Simulation summary

Pt2CoPd (No. 123) was studied in PET-OMat-S (machine-learned potential), where its lowest optical phonon at the zone centre (negative if imaginary) equals 101.3 cm⁻¹.

Within r2SCAN meta-GGA, Ni5Al4Ge (P4/mmm) is found to have a lowest optical phonon at the zone centre (negative if imaginary) of 69.24 cm⁻¹.

Within DFT (PBEsol), Cr2FeSrO8 (No. 164) is found to have a lowest optical phonon at the zone centre (negative if imaginary) of -44.09 cm⁻¹.

Within DFT (PBEsol), Cs2KIrO6 (Fm-3m) is found to have a lowest optical phonon at the zone centre (negative if imaginary) of 61.90 cm⁻¹.

Within PET-OMat-S (machine-learned potential), Ni4Zr2HfGe4 (No. 71) is found to have a lowest optical phonon at the zone centre (negative if imaginary) of 74.99 cm⁻¹.

Within PET-OMat-S (machine-learned potential), PbHf4C2As (No. 187) is found to have a lowest optical phonon at the zone centre (negative if imaginary) of 54.28 cm⁻¹.

α-tetrathiafulvalene (C6H4S4) (P21/c) (at 6 GPa) was studied in rVV10, where its lowest optical phonon at the zone centre (negative if imaginary) equals 60.89 cm⁻¹.

Within DFT (PBEsol), AgScO2 (No. 156) is found to have a lowest optical phonon at the zone centre (negative if imaginary) of -52.78 cm⁻¹, a mean electronic relative permittivity of 5.892 and a long-wavelength refractive index (mean over directions) of 2.427.

Within PET-OMAD-S (machine-learned potential), CaMgPd2Si2 (P-3m1) is found to have a lowest optical phonon at the zone centre (negative if imaginary) of 99.91 cm⁻¹.

V4W4Ta (No. 139) was studied in DFT (PBEsol), where its lowest optical phonon at the zone centre (negative if imaginary) equals 110.4 cm⁻¹.

Pb2FeLiO6 (No. 87) was studied in MACE-MPA-0 (machine-learned potential), where its lowest optical phonon at the zone centre (negative if imaginary) equals -183.4 cm⁻¹.

Within SOGGA11, Np (neptunium) (No. 129) (+3.6% biaxial strain in the (001) plane, other dimensions held) is found to have a lowest optical phonon at the zone centre (negative if imaginary) of 56.07 cm⁻¹.